Simulation summary

compound & symmetry & theory & remark & mean electron mass [m_e] \\
\hline
HgZn2S2Se & Imm2 & SCAN+rVV10 & - & 0.11 \\
In4AlGaP2As4 & Cm & r2SCAN+D3(BJ) & - & 0.06 \\
H2InBr5 & P1 & HSE06+D3(BJ) & - & 0.61 \\
CsMg2Cd2P3 & R-3m & SCAN+rVV10 & - & 0.33 \\
Mg5AsP7 & Cm & r2SCAN+D4 & - & 0.27 \\
ZnSnF6 & P312 & r²SCAN & - & 0.50 \\
Na2MoF5 & P4/mmm & GGA-PBEsol & not the ground state & 0.62 \\
ZnBiS2I & C2/m & mTASK & - & 0.63 \\
Sr3Sc2O5Te & P4/mmm & N12 & - & 0.48 \\
LaAuS2 & Pnnm & BEEF-vdW & - & 0.55 \\
ordered AlP0.75As0.25 & Amm2 & mBJ & - & 0.35 \\
Ga2AlPAs2 & Imm2 & PBEsol+D3(BJ) & - & 0.09 \\
RbLi2InBr6 & R-3 & r2SCAN+D3(BJ)-ATM & - & 0.75 \\
Sc3In2AlN6 & P2/m & LDA & doubtful & 0.27 \\
K2AuH & R-3m & WC & - & 0.39 \\
NaCuC2 & P4/mmm & LDA & - & 0.34 \\
CsZnAs & P6_3/mmc & LDA & - & 0.30 \\
SrCaSc2N2O2 & Pm & HSE06 & - & 0.47 \\
PbGe4SeTe4 & I4/mmm & HSE06 & - & 0.08 \\
Ca3SrNb2O9 & P-3m1 & GGA-PBEsol & - & 0.73 \\
CsLi2ScBr6 & R-3 & r²SCAN & doubtful & 3.51 \\
AlIn2B2As5 & Cm & r²SCAN & doubtful & 0.24 \\
ZrSnS4 & P2/m & HSE06+D3(BJ) & - & 0.39 \\
Cs2SrPb2Se4 & C2/m & vdW-DF-cx & - & 0.36 \\
LaBiFeAlO6 & R3 & r²SCAN & not the ground state; doubtful: two programs disagree under PBEsol & 1.37 \\
MgBiSe2Br & C2/m & GGA-PBEsol & - & 0.29 \\
Ba3SrCaO5 & Cm & HSEsol+SOC & doubtful & 0.55 \\
Sc2InYN4 & P2/m & GGA-PBEsol & - & 0.27 \\
Ca2OsO6 & P-3 & r2SCAN+D3(BJ) & - & 1.16 \\
Ti2SnO6 & Ima2 & r²SCAN & - & 1.37 \\
BaAlGaTe4 & P-42m & LDA & - & 0.24 \\
HgMg3S2Te2 & P3m1 & GGA-PBEsol & - & 0.12 \\